r2SCAN+SOC gives Zn incorporated on the Al sublattice (10-fold site) in NiAl2 [I4/mmm] (1 in 20) a substitution energy of 0.92 eV.

MACE-MPA-0 (machine-learned potential) predicts that Cd incorporated on the Ga sublattice in Ba5Ga2Al3Sn [P-6m2] (1 in 6) has a substitution energy of 0.42 eV.

MS-B86bl gives Ni substituting for Pd (14-fold site) in MgYPd5P2 [P4/mmm] (1 in 20) (remark: doubtful: it includes the strain energy of another functional's geometry) a substitution energy of 0.98 eV.

HSE06 hybrid DFT predicts that Mn incorporated on the W sublattice (next to 3 Mo, 4 Ta and 7 W) in Ta2W4Mo [R-3m] (1 in 16) has a substitution energy of 1.99 eV.

r2SCAN meta-GGA predicts that Mg incorporated on the Zn sublattice in La2Rh3ZnP4 [P-4m2] (1 in 4) has a substitution energy of -0.58 eV.

r2SCAN+D3(BJ) predicts that Ca substituting for Ba in Ba3GeO5 [P-43m] (1 in 12) has a substitution energy of -0.23 eV.

optB86b-vdW gives N incorporated on the C sublattice (4-fold site) in SnSi7C2Ge6 [Cm] (1 in 6) (remark: doubtful: it includes the strain energy of another functional's geometry) a substitution energy of -0.78 eV.

DFT (PBEsol) predicts that Br incorporated on the O sublattice in Ba2SrSeO6 [Fm-3m] (1 in 24) has a substitution energy of 3.78 eV.

DFT (PBEsol) gives Pb incorporated on the P sublattice in BaAu2P4 [Fddd] (1 in 16) a substitution energy of 1.44 eV.

BEEF-vdW gives Ag incorporated on the Ru sublattice (14-fold site) in NbRu2RhAl2 [P4mm] (1 in 8) a substitution energy of 1.80 eV.

PET-OMat-S (machine-learned potential) gives Ru substituting for Co (site 1 of 2) in Mn2IrCo2PtAl2 [P-4m2] (1 in 8) a substitution energy of -0.04 eV.

r2SCAN meta-GGA predicts that Zr incorporated on the Hf sublattice in HfNb2P [Cmcm] (1 in 6) has a substitution energy of -0.11 eV.